Simulation summary

| Compound | Symmetry | Functional | Magnetization M [μ_B/atom] |
|---|---|---|---|
| Sn$_{2}$HgMgSr$_{2}$ | #156 | r2SCAN+rVV10 | 0.00 |